Computed values

AcHFI [R3m] was studied in LMBJ, where its m_h* (harmonic average over directions) equals 1.117 m_e. Within HSE06 hybrid DFT, Ca2Cu2BiSb [P-4m2] (superlattice with a 1 + 1 repeat) is found to have a calculated band gap of 0.24 eV. Within DFT-LDA, wolframite-type ScNbO4 is found to have a conduction-band effective mass of 1.62 m_e. Within Stillinger-Weber (force field), Zn4S2TeSe [I-4] (superlattice with a 1 + 1 repeat) is found to have a V/N of 22.8 Å³/atom. Within AM05, WCo4Pt [F-43m] is found to have a DOS near E_F (about ±0.4 eV) of 1.506 states/eV per atom, a spin polarization around the Fermi energy of -47.86 % and a largest atomic spin magnetic moment of 0.996 Bohr magnetons. Within SevenNet-l3i5 (machine-learned potential), WPt2Co [Cmcm] is found to have a polycrystalline shear modulus in the Voigt-Reuss-Hill approximation of 50.28 GPa, an E_Hill of 141.3 GPa, a largest normal-mode wavenumber at the simulation cell's Brillouin-zone center of 196.4 cm^-1, a Poisson's ratio ν_H in the Hill approximation of 0.405, an aggregate compressional wave velocity V_P of 4.150 km/s and a polycrystalline shear wave velocity of 1.658 km/s. Within r2SCAN+D3(BJ), Ca2AgMg [P2_1/m] is found to have a V/N of 28.3 Å³/atom. Within DFT (PBEsol), rutile-type RuO2 is found to have a bulk modulus of 285 GPa. Experimentally, RuO2 (P42/mnm) has a bulk modulus of 270 GPa. Within MS0, a sheet of Mg2Ga2S5 is found to have a CBM depth below vacuum of 3.67 eV. Within SevenNet-0 (machine-learned potential), TiNbBi [P4/nmm] is found to have a V/N of 20.2 Å³/atom. Within TM, RuBC [P2_1/m] (superlattice with a 2 + 2 repeat) is found to have a DOS near E_F (about ±0.4 eV) of 0.418 states/eV per atom. LiAuP2 [Cc] was studied in r2SCAN meta-GGA, where its m_h* (harmonic average over directions) equals 0.329 m_e. Ta2Nb2FePt [Cmme] (superlattice with a 1 + 1 repeat) was studied in r2SCAN meta-GGA, where its mean interatomic distance between platinum and its 10 nearest neighbouring atoms equals 2.686 Å. Within HSE06 hybrid DFT, Mn2FeIr2CoAlGa [P-4m2] (2 + 2 superlattice) is found to have a V/N of 13.7 Å³/atom. ZnCdGa2O5 [R3m] (superlattice with a 1 + 1 repeat) was studied in MACE-MPA-0 (machine-learned potential), where its polycrystalline shear modulus in the Voigt-Reuss-Hill approximation equals 31.38 GPa, its E_Hill equals 87.54 GPa, its C11 equals 180.7 GPa, its C12 equals 133.1 GPa, its C13 equals 95.76 GPa and its C33 equals 243.1 GPa. Within EAM (force field), Pt2Al [I4/mmm] (remark: doubtful: it relaxed to a cell whose proportions differ from the given one's by over 8%) is found to have a bulk modulus of 197 GPa.